DFT results

Crystal	Symmetry	Functional	Crystallographic density D_x [g/cm³]	Average nearest-neighbour interatomic distance [Å]	Lattice parameter a [Å]	Lattice parameter b [Å]	c-axis length [Å]	Angle between the a and c axes of the conventional cell [degrees]
Ga8Te5SeS2	Pm	r2SCAN+D3(BJ)	5.046	2.473	6.743	3.922	16.66	91.26